Calculated properties

- the reaction SiH3N(CH3)2* → SiH2N(CH3)2* + H* on Si-terminated NbSi2(10-12): harmonic transition-state theory on optB88-vdW//rev-vdW-DF2 (remark: the same calculation in rev-vdW-DF2 missed its lab check on barriers; it probably has a faster way to split) log10(kf/s⁻¹) at 200 °C 12.8, log10(kf/s⁻¹) at 300 °C 12.9, log10(kf/s⁻¹) at 400 °C 13.0, log10(k_rev/s⁻¹) at 300 °C, per site at unit coverages 7.7, common logarithm of the reaction probability per molecule striking the surface from the gas at 300 °C 0.0
- first transition state in the aqueous oxidation of the Si-Si bond of Si(OH)-Si at a corner of a ten-atom cage cut from silicon and capped with H, as on a (111) face (a cluster model of silicon) by peracetic acid, 3 further explicit waters, etchant at 1 mol/L, multistep oxidation; at this point: Si-O forms and 2 H transfers: ωB97M-V/SMD//B3LYP-D4 bond order (Wiberg) of the Si–Si linkage to the departing fragment 0.81, net atomic charge of the silicon centre from intrinsic atomic orbitals 0.69 e, q_IAO(leaving Si) 0.08 e, Wiberg bond index of the forming Si–O bond 0.28
- NiAl (Pm-3m), interstitial S, most stable site, S taken from S2 gas: RPBE on rescaled r²SCAN geometries (remark: not checked against measurements) solution energy E_sol excluding zero-point energy 3.36 eV, impurity solution energy after r2SCAN zero-point correction 3.41 eV
- tungstenite (WS2) (P6_3/mmc), H interstitial (H_i), 2H polytype, at the measured lattice, charge -1, atom: S with 3 W at 2.37 to 2.40 Å, 4.4 Å from the defect: r²SCAN QTAIM atomic charge of S in the ground state -0.71 e, Δq_Bader(S) relative to the pristine bulk -0.03 e
- adsorbed NHN on N/Ti-terminated TiN(100): rev-vdW-DF2 Bader net charge Q_ads -0.79 e, work function change upon adsorption at one adsorbate per 1.07 nm² 0.28 eV, highest unscaled harmonic adsorbate frequency ω_max 3123 cm^-1
- gas-phase reaction Al(CH3)Br2 → AlBr + CH3Br: RPBE//PBE0-D3(BJ) (remark: the same calculation in ωB97M-V missed its lab check on main-group barriers) enthalpy of activation at 298 K for a single step 363.0 kJ mol⁻¹
- oxygen vacancy near the Al2O3/GaN(0001) interface, 1.1 Å into the amorphous Al2O3 from interface 1, the Ga face, (0001), of GaN against Al2O3, at a site bonded to 2 Al + 1 Ga, Fermi level at the VBM of GaN, against O2 molecules: HSE06 (remark: one site in one model; includes a wider rearrangement of the stack; not converged with the cell's size; not checked against measurements) E^f (q = +1) 3.39 eV
- (10-10) surface of α (corundum, R-3c) Al2O3, bare, lowest termination found: r²SCAN+rVV10 (remark: not checked against measurements) surface energy 2.66 J/m²